Calculated properties

compound; space group; system; functional; remark; result
a-Ga-Zn-O (cation ratio Ga:Zn = 1:2); -; "O atom (bonded to 2 Ga and 1 Zn; 3.92 Å from the defect) at interstitial H (charge +1; as a hydroxyl; nearest metals Ga at 2.5 Å, Zn at 2.6 Å, Zn at 2.7 Å, Ga at 2.8 Å and Zn at 3.0 Å)"; HSE06 on r²SCAN geometries; "such values missed their lab check; a learned potential made the glass; includes a lasting rearrangement of the glass; the sign means little, as η is near 1"; oxygen-17 quadrupolar coupling C_Q 4.91 MHz
polar Pca2_1 ZrO2(001) slab between the (110) faces of two platinum electrodes shorted together; -; 8 cation planes thick, fcc Pt strained to fit the film, abrupt single-domain model, polarization counted from cubic fluorite, polarized from bottom to top, with one O moved from the film's outermost layer into the electrode at the bottom interface, one per 80 Å², neutral cell; PBEsol on r²SCAN+rVV10 geometries; "the same calculation in r2SCAN+rVV10 missed its lab check; the electrode is strained by up to 5.3%; an electrode reconstructed; the defect may be spread over several sites"; energy to transfer that O atom into the electrode 3.19 eV
Ga dangling bond (backed by three As) with added OH near the interface of HfO2 on GaAs(110); -; interface 2: lower (110) face of GaAs abutting HfO2, 0.9 Å into GaAs; HISS; "one site in one model; the site was built around H, so may be tight; a lower structure may be missing; the passivant also bonds to other atoms; not checked against measurements"; "ΔE_pass vs. O2 and H2 molecules, Fermi level at the GaAs midgap (exothermic < 0) -3.81 eV; passivation energy E_pass (H2O in, 1/2 H2 out, negative = exothermic) at midgap Fermi level of GaAs -1.05 eV"
wurtzite AlN co-doped with Zn (8.33% of cation sites) and Ge (8.33% of cation sites); -; stress-free, single Al40Zn4Ge4N48 special quasirandom structure, collective polarization reversal through the hexagonal-BN-like intermediate; r²SCAN+rVV10; -; "volume per cation site (TS) 19.86 Å3; lattice parameter ratio c/a of the transition-state structure 1.285; calculated band gap E_g (at the transition state) 2.84 eV"
V_O + 2H defect close to the β-Ga2O3(-201)/amorphous Al2O3 interface; -; 0.7 Å from interface 2 on the amorphous Al2O3 side; HSE06 hybrid DFT; "one site in one model; the passivant doesn't stay bonded at the defect; its depth differs with its charge; this method missed its lab check"; ε(+4/+2) − E_VBM(β-Ga2O3) 3.00 eV
reaction Cu(CH3CH(CH2)CH3)* → Cu(CH3C(CH2)CH3)* + H* on Al/Cu-terminated θ-CuAl2(101); -; -; harmonic transition-state theory on optB88-vdW//rev-vdW-DF2; "the same calculation in rev-vdW-DF2 missed its lab check on barriers; a bond is so stretched that an adsorbate may be little more than its pieces"; "log10 of the forward rate constant in s⁻¹ at 200 °C 4.9; log10 of the forward rate constant in s⁻¹ at 300 °C 6.3; log10 of the forward rate constant in s⁻¹ at 400 °C 7.3"
3C-SiC; F-43m; V_Si-P_Si, 3C polytype, charge -1, Cs symmetry, local vibrational mode: the 2nd highest of 3, mostly of atoms other than the defect's P, in a phonon gap; r2SCAN meta-GGA; its lab check passed, but had no case like this; harmonic vibrational wavenumber 722 cm⁻¹
surface reaction C2H2(ads) + O(ads) → CHC(ads) + OH(ads) on Ir(100); -; -; harmonic transition-state theory on r²SCAN+rVV10//rev-vdW-DF2; the same calculation in rev-vdW-DF2 missed its lab check on barriers; "log10 of the forward rate constant in s⁻¹ at 200 °C, per site at unit coverages -0.2; log10 of the forward rate constant in s⁻¹ at 300 °C, per site at unit coverages 2.1; log10 of the forward rate constant in s⁻¹ at 400 °C, per site at unit coverages 3.7; log10 of the reverse rate constant in s⁻¹ at 300 °C, per site at unit coverages 2.6"
amorphous indium gallium zinc oxide with an atomic ratio of In:Ga:Zn = 2:3:1; -; "In atom (neighbours O at 2.08, 2.11, 2.13, 2.25, 2.31 and 2.35 Å; nearest metal Ga at 3.00 Å; 6.2 Å from the defect) at an O vacancy holding one H (charge 0; as H on metal; the missing O was bonded to 1 In, 2 Ga and 1 Zn; nearest metals Ga at 1.8 Å, Ga at 2.2 Å, In at 2.4 Å, Zn at 2.9 Å and Ga at 3.6 Å)"; LAK on r²SCAN geometries; "a learned potential made the glass; it may ionize in a larger cell; this form is never the stable one in HSE06"; "integrated s spin density within the atom's PAW sphere 0.003 electrons; p-electron spin moment of the atom within its PAW sphere 0.000 electrons; d-projected spin population within the atomic PAW sphere 0.000 electrons"
elementary step Si2H6* → SiH3SiH2* + H* on Mo3Si(110) (Si termination) with N(CH3)2 pre-adsorbed at 3.7 per nm²; -; A = 1.35 nm²; harmonic transition-state theory on rev-vdW-DF2; "this method missed its lab check on clean surfaces' barriers; the layer rearranges into a higher form than its reference, and a lower one may exist; an adsorbate has partly split; an adsorbed state may be short-lived; the saddle has no imaginary mode on a rigid slab; the search may have missed a lower arrangement of the layer"; "log10 of the forward rate constant in s⁻¹ at 200 °C 11.3; log10 of the forward rate constant in s⁻¹ at 300 °C 11.6; log10 of the forward rate constant in s⁻¹ at 400 °C 11.8"
α-cristobalite SiO2(101) slab bearing 4.9 single silanols (≡Si-OH) per square nanometer of surface; -; "band of the bend of OH bonded to Si (mixed with the Si-O stretch of OH bonded to Si; motion of the slab's own bonds; the higher in wavenumber of 2 such; 2 modes per cell) at the reacting site before the step Al-O-H* + HfCl4 → Al-O-HfCl3* + HCl (earlier: AlMe3 monomer binds at O-H and loses Me as CH4, then H2O replaces the grafted group's Me with OH, releasing CH4 (twice)), simulation cell of 1.6 nm²"; rev-vdW-DF2; such values missed their lab check in r2SCAN+rVV10; harmonic vibrational frequency (intensity-weighted average) 958 cm⁻¹
CH3NH_ads → CH2NH_ads + H_ads on aluminum-terminated NiAl(100); -; -; RPBE//rev-vdW-DF2; not checked against measurements; energy change of the surface reaction, each species adsorbed on its own 0.00 eV
amorphous InGaZnO4 with no adsorbates; -; band of the Al-C stretch of CH3 bonded to Al (one mode per cell) at the reacting site before the step AlMe2* → AlMe* + Me* (earlier: AlMe3 monomer dissociates at its bond to Me), simulation cell of 1.2 nm²; GGA-PBEsol; "such values missed their lab check in r2SCAN+rVV10; one small patch, and a learned potential made the glass"; ω_harm 545 cm⁻¹
vacuum-separated Hf0.5Zr0.5O2 (-111) slab containing 6 cation layers and constructed from the monoclinic structure (space group P21/c); -; Hf and Zr in alternate planes, with 2 H2O taken up on each face, doped with 2 Y for Hf and 1 O vacancy per 44 Å² cell, dopants in the second cation layer at the face with the higher vacuum level before doping; one-shot HSE06 on r²SCAN+rVV10 orbitals and geometries; the same calculation in r2SCAN+rVV10 missed its lab check; Y segregation energy relative to the slab centre (negative if favourable) -0.147 eV per Y
(10-10)-oriented AlN whose outermost Al atoms each carry one NH2 and whose outermost N atoms each carry one H; -; "surface N atom (bonded to 2 H and Al, and to Al of the adsorbate; donating 2 H bonds to N; 0.2 Å above the adsorbate-free surface's top heavy atom) beside intact adsorbed AlMe2Cl, adsorbed at a surface density of 1.08 × 10¹⁴ per cm²"; HSE06 ΔSCF on r²SCAN+rVV10 geometries; its lab check passed, but had no case like this; "N 1s core ionization energy (relative to the vacuum level of the surface with no adsorbate, calibrated using one experimental peak) 402.72 eV; N 1s BE shift from the substrate signal 1.78 eV"
a-Al2O3/a-InGaZnO4 stack; -; "O atom (bonded to 1 Al at 1.81 Å and 2 Ga at 1.88 to 1.94 Å; 4.5 Å from the defect's centre; 0.1 Å into the amorphous Al2O3 from the interface) at an O vacancy (charge +2; 0.2 Å into the amorphous InGaZnO4 from the interface) in a stack"; r²SCAN ΔSCF on HSE06 geometries; "atoms' shifts narrowly missed their lab check; one small model of the interface; includes a wider rearrangement of the stack; not converged with the cell's size"; O 1s core-level shift with respect to the mean binding energy in the interior of a-Al2O3 without the defect 0.65 eV
individual Ni adatom at the Cu(111) B-step with triangular microfacets; -; -; RPBE; -; energy at the lower step edge relative to the terrace -0.697 eV
free-standing GeO2 in the rutile structure (P42/mnm, (101) slab, thickness = 6 cation layers); -; 2×1 supercell, 2 × (O adsorbed as peroxide) per 46 Å² cell on each surface; r²SCAN+rVV10; not checked against measurements; "bulk-referenced out-of-plane strain between cation planes 1 and 2 (labeled from the surface, two-face average) 1.9 %; bulk-referenced out-of-plane strain between cation planes 2 and 3 (labeled from the surface, two-face average) 0.0 %; bulk-referenced out-of-plane strain between cation planes 3 and 4 (labeled from the surface, two-face average) 0.0 %"
gaseous TePh2; -; name: diphenyltellurium; binary-encounter-Bethe (BEB) theory on Hartree-Fock orbitals with an ωB97M-V threshold; not checked against measurements; "electron-impact total ionization cross section (TICS) at 50 eV 28.9 Å²; electron-impact total ionization cross section (TICS) at 70 eV 30.0 Å²; electron-impact total ionization cross section (TICS) at 100 eV 28.8 Å²; electron-impact total ionization cross section (TICS) at 200 eV 22.4 Å²; electron-impact total ionization cross section (TICS) at 500 eV 12.9 Å²; electron-impact total ionization cross section (TICS) at 1000 eV 7.80 Å²"
ZrC; Fm-3m; vacancy-mediated Nb diffusion, substituting for Zr, as a complex with a vacant Zr site; PBEsol on r²SCAN geometries; "the same calculation in r2SCAN missed its lab check; a lower path may be missing; may be too low, as another hop didn't converge"; E_a for diffusion at constant c_v 4.76 eV
dissociative electron attachment to gas-phase WFCl5 yielding F⁻ and WCl5; -; -; CCSD(T)//ωB97X-D3(BJ); "not checked against measurements; some of this molecule's thresholds have a large triples correction"; thermodynamic threshold (T = 0 K) 0.39 eV
amorphous In-Zn oxide (In:Zn = 5:1); -; "O atom (of a hydroxyl; neighbours Zn at 1.97 Å (which has 5 O), In at 2.18 Å (5 O); H at 0.974 Å; 0.97 Å from the defect) at interstitial H (charge -1; as a hydroxyl; nearest metals Zn at 2.5 Å, In at 2.6 Å, In at 2.6 Å, In at 2.7 Å and In at 3.1 Å)"; HSE06 on r²SCAN geometries; "such values missed their lab check; a learned potential made the glass; it may ionize in a larger cell; metals trap two of the electrons, and in HSE06 such forms are almost never as stable as charge +1; includes a lasting rearrangement of the glass; the sign means little, as η is near 1"; "oxygen-17 quadrupolar coupling C_Q 6.11 MHz; η (EFG) 0.82"
tetragonal Hf0.5Zr0.5O2 in P42/nmc with Al at 6.25% and Ti at 3.12% of the cation sites and O vacancies at 1.56% of the O sites for charge neutrality; -; stress-free, Zr15Hf14Al2TiO63 SQS supercell, one configuration; DFT-LDA; "the same calculation in r2SCAN+rVV10 missed its lab check; the tetragonal cell is distorted, and is tetragonal only on average"; "ε_r^S (static, mean) 29.5; smallest principal static relative permittivity, strain-clamped 20.9; intermediate principal static dielectric constant (strain-clamped) 32.0; largest principal low-frequency dielectric constant, clamped (fixed strain) 35.6"
the reaction RhCl(CO)2* → RhCl(CO)* + CO* on Rh(111) precovered with 6.0 CH3 per nm²; -; 1.01 nm² cell; harmonic transition-state theory on r²SCAN+rVV10//rev-vdW-DF2; "the same calculation in rev-vdW-DF2 missed its lab check on clean surfaces' barriers; the barrier may be too high, as the path starts above the reactants' lowest state; the layer rearranges into a higher form than its reference, and a lower one may exist; the search may have missed a lower arrangement of the layer; any barrier to entering the layer is left out; the slab's lower magnetic state isn't used; may be too fast, as any rise to the separated fragments isn't counted"; log10 of the probability of reaction per impinging gas molecule at 300 °C, provided the layer does not block it 0.0